Calculated properties

compound  symmetry  case  method  remark  result
gas-phase reaction ZrCl3 → ZrCl2 + Cl  -  -  a collision-limit estimate on ωB97M-V//PBE0-D3(BJ) with Lindemann falloff  not checked against measurements; a ground state's spin is unsure  log10 of an upper bound on the rate constant in s⁻¹ (300 °C, in 100 Pa of N2) -32.4
amorphous TiO2 with 4.1 OH per nm²  -  tetrakis(dimethylamido)hafnium adsorbed on a full inhibitor layer of (dimethylamino)trimethylsilane (bound by SiMe3(NMe2) + H* → SiC3H9* + C2H7N; 3.4 per nm²), 1.46 nm² cell  optB88-vdW//r2SCAN+rVV10  not checked against measurements; one patch of a glass that a learned potential made  molecular adsorption energy (negative if bound) -0.89 eV
amorphous Ga-Zn-O with Ga:Zn = 1:1  -  Zn atom (bonded to 5 O; to 4 O without the defect; 3.53 Å from the defect) at interstitial H (charge -1; as a hydroxyl; nearest metals Zn at 2.5 Å, Ga at 2.6 Å, Zn at 2.6 Å, Zn at 2.6 Å and Zn at 2.6 Å)  HSE06 on r2SCAN geometries  such values missed their lab check; a learned potential made the glass; it may ionize in a larger cell; metals trap two of the electrons, and in HSE06 such forms are almost never as stable as charge +1; includes a lasting rearrangement of the glass  quadrupole coupling C_Q of ⁶⁷Zn 14.6 MHz
the gas-phase dissociation RuH2(CO)3 → RuH(CO)3 + H  -  -  PBE0-D3(BJ)//ωB97X-D3(BJ)  not checked against measurements  bond dissociation energy at 0 K 2.80 eV
GaN (gallium nitride)  -  Cd-on-Ga substitution neighboring a Si-on-Ga substitution, net magnetization 1 μB (q = +1), 0 μB (q = 0)  HISS  such values missed their lab check  emission width at 0 K (electron capture at charge +1) 0.43 eV
bixbyite In2O3  Ia-3  Ni on In's site, on the 8a site with 6 O neighbours at a mean 2.18 Å  DD-RSH-CAM  -  distance from the Ni atom to its nearest neighbour, O (charge +1) 2.04 Å; displacement of the Ni atom from the lattice site (charge +1) 0.00 Å; distance from the Ni atom to its nearest neighbour, O (charge 0) 2.03 Å; displacement of the Ni atom from the lattice site (charge 0) 0.00 Å; distance from the Ni atom to its nearest neighbour, O (charge -1) 2.17 Å; displacement of the Ni atom from the lattice site (charge -1) 0.00 Å
pristine rhodium (111) substrate  -  surface Rh atom (bonded to 9 Rh, and to F of the adsorbate; 0.1 Å above the adsorbate-free surface's top heavy atom; one of 4 alike) beside intact adsorbed MoF6, at a coverage of 1.01/nm²  r2SCAN ΔSCF on r2SCAN+rVV10 geometries  its lab check passed, but had no case like this  core-level Rh 3d5/2 binding energy (from the Fermi level, calibrated to one measured line) 306.92 eV; core-level Rh 3d5/2 binding-energy shift (relative to the substrate's own line) -0.30 eV; initial-state part of the Rh 3d5/2 shift (relative to the substrate's own line) -0.33 eV; final-state (screening) part of the Rh 3d5/2 shift (relative to the substrate's own line) 0.03 eV
SiHN(C(CH<sub>3</sub>)(NCH<sub>3</sub>))(CH<sub>3</sub>)* → Me-amd* + SiH* on the Ru(10-15) surface  -  Me-amd: N,N'-dimethylacetamidinate  rev-vdW-DF2  a lower path, on which other bonds change too, may exist  N-Si distance in the transition state (breaking bond) 2.59 Å; magnitude of the transition state's imaginary frequency (rigid slab) 281 cm-1; net Bader charge on the adsorbate in the transition state -0.34 e; zero-point correction to the forward barrier -0.06 eV
CH<sub>3</sub>O on F-precovered Ir(111) (11.6 F/nm²)  -  periodic surface cell of 1.03 square nanometres  RPBE//rev-vdW-DF2  the same calculation in rev-vdW-DF2 missed its lab check on clean surfaces  formation energy (against CH4(g), H2O(g) and H2(g)) 1.35 eV; change in adsorption energy from the clean surface (positive if weaker) -0.63 eV
non-crystalline In–Ga–Zn oxide with [In]:[Ga]:[Zn] = 5:1:3  -  In atom (bonded to 6 O; 2.71 Å from the defect) at interstitial H (charge +1; as a hydroxyl; nearest metals In at 2.5 Å, In at 2.6 Å, In at 2.7 Å, In at 2.7 Å and In at 3.0 Å)  LAK on r2SCAN geometries  such values missed their lab check, which had only other elements; a learned potential made the glass  quadrupole coupling C_Q of ¹¹⁵In -270 MHz
the gas-phase dissociative ionization e⁻ + PdO(OH) → PdO⁺ + OH + 2 e⁻  -  -  PBE0-D3(BJ)//ωB97X-D3(BJ)  not checked against measurements  thermochemical threshold energy at 0 K 11.59 eV
cubic In<sub>2</sub>O<sub>3</sub> (space group Ia-3) in which Sn replaces 3.12% of the In atoms (9.5×10²⁰ cm⁻³)  -  dopants: neutral and periodic, site neighbors: 6 O, lattice: undoped r2SCAN, site symmetry: -3, SOC: off  TASK on r2SCAN geometries  not checked against measurements; another form is close in energy, and other methods may prefer it  Fermi level above the conduction band edge (undoped host with as many electrons in rigid bands) 1.110 eV; density of states at the Fermi level (undoped host with as many electrons in rigid bands) 1.6e+21 per eV per cm³